r2SCAN gives S diffusion along the Σ5 (001) twist grain boundary in fcc Rh (remark: this method missed its lab check) an energy of the segregated solute minus that at its most stable site in bulk Rh of -1.36 eV.
HSE06 gives Al on the Zr site adjacent to La on the Zr site in m-ZrO₂ (charge -1, spin 1/2, about C1 symmetry, nucleus: Zr with 7 O at 2.03 to 2.36 Å, 2.15 Å from the atom with the most spin) (remark: this charge is never the stable one; the isotropic part is numerically unsure by about 3 MHz; the isotropic part lacks core polarization) an a_iso(⁹¹Zr) of 14.1 MHz.
rev-vdW-DF2 gives the band of the antisymmetric Si-C stretch of CH3 bonded to Si (mixed with the rock of CH3 bonded to Si; skeletal bend at Si bonded to two C and two O; one mode per cell) at the reacting site after the step O-H* + O-SiMe2(NMe2)* → (O)2SiMe2* + HNMe2 (earlier: SiMe2(NMe2)2 binds at O-H and loses NMe2 as HNMe2) on amorphous InGaZnO4 with 6.9 OH per nm² (1.2 nm² cell) (remark: not checked against measurements; one small patch, and a learned potential made the glass; the product may have lower forms) an IR band intensity per simulation cell (electric field along the surface normal) of 25 km/mol.
HSE06 on r²SCAN+rVV10 geometries gives substoichiometric polar Pca2_1 ZrO₂ with uncompensated oxygen vacancies occupying 3.12% of the O sublattice ((111) film, biaxial strain of +2%, Zr₃₂O₆₂ cell, uniform switching in which the structure passes through the tetragonal phase) a calculated VBM–CBM gap (at the transition state) of 1.9 eV.
PBEsol on HSE06 geometries predicts that Nb on the Hf site adjacent to S on the O site in monoclinic HfO₂ (charge 0, spin 1/2, on the O site with 3 Hf at a mean 2.08 Å, about C1 symmetry, nucleus: O with 1 Nb at 2.11 Å and 3 Hf at 2.15 to 2.24 Å, 2.11 Å from the atom with the most spin, the higher in isotropic coupling's size of 2 such) has a ¹⁷O isotropic hyperfine coupling constant of 0.36 MHz, a ¹⁷O dipolar hyperfine coupling T (A∥ = a_iso + 2T) of -6.33 MHz, an electric quadrupole interaction constant eQV_zz/h of O-17 of 0.74 MHz and a net spin within the atom's Voronoi cell of 0.053 electrons.
r²SCAN+rVV10 predicts that the band of the Hf-Cl stretch of Cl bonded to Hf (mixed with the Hf-O stretch of OH bonded to Hf and Sn; one mode per cell) at the reacting site after the step Sn-O-H* + HfCl4 → Sn-O-HfCl3* + HCl (earlier: SnCl4 binds at O-H and loses Cl as HCl, then H2O replaces the grafted group's Cl with OH, releasing HCl (three times)) on α-cristobalite SiO2(101) with 4.9 single silanols per nm² (1.6 nm² cell) (remark: such values missed their lab check in r2SCAN+rVV10; the product may have lower forms; less sure, as it couples to atoms that were held) has a harm. freq. of 393 cm^-1 and a vibrational wavenumber in the harmonic approximation with hydrogen exchanged for deuterium of 391 cm^-1.
r²SCAN+rVV10 gives the band of the C-C stretch of CH bonded to two C and Pt (mixed with the scissor of CH2 bonded to C and Ir; the lower in wavenumber of 2 such; one mode per cell) at the reacting site after the step Pt(MeCp)Me3 → C9H15Pt* + H* (Pt(MeCp)Me3 dissociates at a C-H bond of the ring's methyl) on p(2×2)-O on Ir(111) at a quarter monolayer in fcc hollows (A_cell = 1.0 nm²) (remark: not checked against measurements; the product may have lower forms) an IR band intensity per simulation cell (electric field along the surface normal) of 10 km/mol.
PBEsol on HSE06 geometries gives Zn on the Al site adjacent to a missing Al atom in w-AlN (charge 0, spin 1, about Cs symmetry, nucleus: Al with 4 N at 1.87 to 1.88 Å, 5.11 Å from the atom with the most spin, mean of 2 alike) (remark: the ground state is unsure; may be spin-contaminated; the isotropic part lacks core polarization) a ²⁷Al Fermi contact coupling A_iso of -12.2 MHz and a ²⁷Al dipolar hyperfine coupling b (A_∥ = a_iso + 2b) of 0.53 MHz.
r²SCAN+rVV10 gives a Si atom (bonded to F and 3 C) of intact adsorbed SiMe3F on bare Mo(110) surface (adsorbed at an areal density of 0.89/nm²) (remark: at best metastable, as a reacted form is lower) a Si–F bond length of 1.65 Å, a Si–C bond length of 1.85 Å and a z − z(top heavy atom of the adsorbate-free surface) of 3.8 Å.
r²SCAN on HSE06 geometries predicts that C on the Al site adjacent to Zn on the Al site in alpha-Al₂O₃ (charge +3, spin 3/2, about C3 symmetry, nucleus: O with 3 Al at 1.86 to 1.94 Å, with the most spin, mean of 3 alike) (remark: a state with opposed spins is lower; the ground state is unsure; in a test radical the isotropic part was over 25% off the all-electron value) has a ¹⁷O isotropic hyperfine coupling constant of -29.2 MHz and a ¹⁷O dipolar hyperfine coupling T (A∥ = a_iso + 2T) of -37.1 MHz.
PBEsol predicts that Co substituting for Si at the Σ5 (210)[001] symmetric tilt grain boundary in fluorite NiSi2 (one solute atom per 1.30 nm²) (remark: not checked against measurements; the fracture surfaces are metastable; the cut leaves faces that lie above the crystal's plain ones) has a Rice-Wang embrittlement energy per solute atom, signed negative for embrittlers and positive for cohesion enhancers, solute not redistributed after cleavage of 0.79 eV.
LAK on r²SCAN geometries predicts that InAlP2 (P-4m2) with Zn on 6.25% of the In sites (6.8×10²⁰ cm⁻³) (ordered alloy, periodic array of neutral dopants, at the undoped r2SCAN lattice, no spin-orbit coupling) (remark: the same calculation in HSE06 missed its lab check) has an optical effective mass along c of the undoped host in the rigid-band approximation at the same hole concentration of 0.775 m_0 and an optical (conductivity) effective mass of holes normal to the c axis (undoped host, RBA, same carrier density) of 0.668 m_0.
r²SCAN on r²SCAN+rVV10 geometries predicts that a surface O atom (bonded to H and 2 Zn; donating an H bond to O; 0.1 Å above the adsorbate-free surface's top heavy atom) beside the adsorbed product of the step O-Ga(NMe2)2* + H2O → O-Ga(NMe2)(OH)* + HNMe2 (earlier: Ga(NMe2)3 monomer binds at O-H and loses NMe2 as HNMe2) on hydroxylated wurtzite ZnO(0001), with 5.6 bridging OH per nm² (coverage 0.92 per nm²) (remark: the slab has an unscreened polarization field; the product may have lower forms) has a net Bader charge of the oxygen atom in the ground state of -1.30 e and a QTAIM charge of O in the presence of the core hole, including the hole's charge of -0.82 e.
DD-PBE0 on HSE06 geometries gives Ca on the Ga site adjacent to Sn on the Ga site in wurtzite GaN (charge +1, spin 1/2, about C1 symmetry, nucleus: Ga with 4 N at 1.92 to 1.95 Å, 1.95 Å from the atom with the most spin) (remark: the isotropic part lacks core polarization) an isotropic hyperfine parameter a(⁶⁹Ga) of -92.7 MHz and an axial hyperfine coupling constant b of ⁶⁹Ga (with A∥ = a + 2b) of 1.68 MHz.
HSE06 gives Si on the Y site adjacent to a missing O atom in cubic Y₂O₃ (charge +2, spin 1/2, on the Y site with 6 O at a mean 2.28 Å, about C1 symmetry, nucleus: O with 1 Si at 1.68 Å and 3 Y at 2.51 to 2.80 Å, 4.21 Å from the atom with the most spin) a ¹⁷O isotropic hyperfine coupling constant of -11.5 MHz, a ¹⁷O dipolar hyperfine coupling T (A∥ = a_iso + 2T) of -1.72 MHz, an electric quadrupole interaction constant eQV_zz/h of O-17 of -4.11 MHz, an electric field gradient asymmetry parameter of 0.45, a net spin within the atom's Voronoi cell of 0.030 electrons and a s contribution to the site's PAW-sphere spin magnetisation of 0.001 electrons.
HSE06 predicts that Sb on the Hf site in HfSiO₄ in I4₁/amd, tetragonal (charge 0, spin 1/2, about D2d symmetry, nucleus: Sb with 8 O at 2.15 to 2.32 Å, part of the defect and with the most spin) (remark: this charge is never the stable one) has an electric quadrupole coupling eQV_zz/h of the antimony-121 nucleus of -53.4 MHz, an electric field gradient asymmetry parameter of 0.00, a net spin within the atom's Voronoi cell of 0.355 electrons, a s contribution to the site's PAW-sphere spin magnetisation of 0.468 electrons, a site-projected net spin of p character (PAW sphere) of -0.005 electrons and an integrated d spin density inside the atomic PAW sphere of -0.004 electrons.
rev-vdW-DF2 predicts that the reaction Hf(N(CH3)2)3(Cp)* → Hf(CH3NCH2)(N(CH3)2)2(Cp)* + H* on Si-terminated HfSi(210) (axes b < c < a) (remark: DFT didn't follow the whole path) has a r(C···H) of the scissile bond in the transition structure of 1.71 Å, an imaginary frequency of the transition state (magnitude, rigid slab) of 905 cm^-1, a net Bader charge of the adsorbate at the transition state of -0.64 e and a ZPE correction to E_a,fwd of -0.14 eV.
HSE06 ΔSCF predicts that a Si atom (bonded to 3 N at 1.71 to 1.79 Å; 1.6 Å from the defect's centre; 4.4 Å into the amorphous Si3N4 from the interface at the Ga face (0001) of GaN) at an N vacancy (charge +1; 3.4 Å into the amorphous Si3N4 from the interface at the Ga face (0001) of GaN) in a stack of GaN with Si₃N₄ films on its polar faces (remark: atoms' shifts narrowly missed their lab check; one small model of the interface; the frozen core made Si's shifts 12% too large in test molecules) has a Si 2p BE shift (reference: mean peak position inside the amorphous Si₃N₄, defect absent) of 0.16 eV.
rev-vdW-DF2 on r²SCAN+rVV10 geometries predicts that the reaction In-O + HCl → In-Cl + H-O of one molecule with one In-O bond in glassy In₂O₃ (single representative site, r(In–O) = 2.27 Å, 5 O on the attacked In, 4 In on the leaving O, angles to the bond 89°/92°/115°) (remark: the same calculation in r2SCAN+rVV10 missed its lab check on reaction energies; a learned potential made the glass; other bonds change too; the search is unsure in glasses with a metal; the molecule falls apart with no barrier) has a Δ_rE relative to the infinitely separated molecule and glass, negative if exoergic of 1.46 eV.
RPBE//rev-vdW-DF2 gives the dissociation step *Ru(CO)₄ → *Ru(CO)₃ + *CO on the (110) facet of RuAl terminated by both Al and Ru (remark: the barrier may be far too high, as the path may not begin at the reactant's lowest pose; it probably has a faster way to split; the saddle is mainly another motion than the bond's breaking; further bonds break past the saddle) an E_TS relative to the gas-phase reactant of -2.97 eV.
r2SCAN predicts that an O atom (bonded to 1 Ga and 3 Zn; 3.87 Å from the defect) at an O vacancy (charge +2; the missing O was bonded to 3 In; nearest metals In at 2.5 Å, In at 2.6 Å, In at 3.0 Å, Zn at 3.2 Å and Zn at 3.4 Å) in a-In–Ga–Zn–O with cation ratio In:Ga:Zn = 3:1:2 (remark: such values missed their lab check; a learned potential made the glass; the sign means little, as η is near 1) has a ¹⁷O QCC (C_Q) of -2.94 MHz and a quadrupolar asymmetry parameter η_Q of 0.98.
rev-vdW-DF2 predicts that SiH₃SiH₂ on Si-terminated tetragonal WSi₂(112) with 4.0 N(CH₃)₂ nm⁻² preadsorbed (lateral cell area: 1.24 nm²) has a nearest-neighbor distance from adsorbate Si to surface Si of 2.39 Å, a longest Si-H bond length in the adsorbate of 1.50 Å and an internal Si-Si bond length of the adsorbate of 2.36 Å.
r2SCAN gives an excess La atom in non-crystalline In₂O₃ (in the +3 charge state, mean over the most stable site of each cell) (remark: this method missed its lab check; a learned potential made the glass) a d_NN of La of 2.30 Å.
ωB97M-V/C-PCM//B3LYP-D4 with no outer waters and a literature proton hydration energy gives the acid ionization [Mn(SO₄)(H₂O)₅](aq) ⇌ H⁺(aq) + [Mn(SO₄)(OH)(H₂O)₄]⁻(aq) (ligand, in any protonation state: sulfate) (remark: the same calculation in ωB97M-V/SMD missed its lab check) a dissociation constant (pKa, 25 °C) of 11.9.
r2SCAN gives one excess W atom in organosilicate low-k dielectric (SiCOH) with 1/4 of bridges as CH₂ (in the +1 charge state, mean over the most stable site of each cell) (remark: the glass is a bond-switching model) a Bader charge on the W atom of 1.77 e and a total spin magnetic moment of 1.7 μ_B.
r2SCAN predicts that substitutional Ge adjacent to the C self-interstitial in diamond (C) (charge +1, C1 but nearly Cs symmetry, further mode above the host's phonon bands: the 2nd highest of 2, largest on a C with 3 C and 1 Ge as neighbours) has a harm. freq. of 1382 cm^-1.
r2SCAN predicts that an In atom (bonded to 6 O at 2.17 to 2.42 Å) in amorphous oxide of In and Zn in the atomic ratio 2:1 (sample 6, generated by quenching, no defect introduced) (remark: such values missed their lab check, which had only other elements; a learned potential made the glass) has a ¹¹⁵In quadrupolar coupling constant C_Q of 219 MHz and a quadrupolar asymmetry parameter η_Q of 0.23.
r2SCAN gives an In atom (bonded to 6 O; 3.70 Å from the defect) at interstitial H (charge -1; as H on metal; nearest metals In at 1.8 Å, In at 2.7 Å, Zn at 2.8 Å, Zn at 2.9 Å and Zn at 3.5 Å) in amorphous In-Ga-Zn oxide (In:Ga:Zn = 2:1:1) (remark: such values missed their lab check, which had only other elements; a learned potential made the glass; usually not the lowest form at this charge) a ¹¹⁵In quadrupolar coupling constant C_Q of -48 MHz and a quadrupolar asymmetry parameter η_Q of 0.67.
one-shot HSE06 on r²SCAN+rVV10 orbitals and geometries predicts that a slab model of the orthorhombic Pca21 Hf₀.₅Zr₀.₅O₂ (101) surface (free-standing, 8 cation layers) (polarization along the c axis, alternating Hf/Zr layers, coverage of 1 HF per 37 Å² on each surface) (remark: not checked against measurements; includes the effect of the field from its faces' net charge; it may have no barrier to the lower form; only metastable) has a surface excess energy per unit area relative to the parent crystal and gaseous HF at 0 K, averaged over both sides of 0.582 J/m2 and a ΔE vs. bulk m-phase (P21/c) and free HF at 0 K of 233.3 meV per cation.
HSE06 predicts that Pca2₁ HfO₂ with Sr on 6.25% and W on 6.25% of the cation sites (fully relaxed, single Hf₂₈Sr₂W₂O₆₄ SQS) (remark: not checked against measurements) has an a of 5.271 Å, a b-axis length of 5.066 Å and a cell parameter c of 5.093 Å.
PBE0-D3(BJ)/SMD//B3LYP-D4 gives F⁻-induced Si–Si bond scission in the silicon model cluster SiH₂(SiH₃)–SiH₃ in water (associative attack at 1 molar etchant, with 6 more water molecules included explicitly) (remark: this method missed its lab check) a G_rel of the reactant complex (RC) at 25 °C, with the infinitely separated reactants set to zero of 31.0 kJ/mol, a Gibbs energy of activation Δ‡G for TS1 measured from the isolated reactants (formation of the Si-F bond, 25 °C) of 64.4 kJ/mol, a Gibbs free energy of the first intermediate (adduct) relative to the separated reactants at 25 °C of 53.6 kJ/mol, a relative free energy of the bond-cleaved second intermediate bearing a new group on its center (25 °C, sum of isolated reactants set to zero) of 101.9 kJ/mol, a Gibbs free energy of intermediate 3 (bond cleaved, new group on the central atom) relative to the separated reactants at 25 °C of 98.3 kJ/mol and a G_rel of the 4th TS (2 hydrogen transfers, 25 °C, zero at separated reactants) of 108.6 kJ/mol.
optB88-vdW//rev-vdW-DF2 gives Al(CH₃)₃Br* → Al(CH₃)₂Br* + CH₃* on aluminum-terminated D0₂₃-phase ZrAl₃(110) (remark: this method puts whole depositions too far uphill) an energy of reaction with all species adsorbed separately of -0.55 eV.